{"compound": "InAl₄N₂Sb₃", "space_group": "No. 160", "method": "vdW-DF-cx", "remark": "doubtful: it includes the strain energy of another functional's geometry", "ΔE_f [eV/atom]": -0.1}
{"compound": "Bi2S3O10", "space_group": "C2/c", "method": "r²SCAN", "ΔE_f [eV/atom]": -1.4}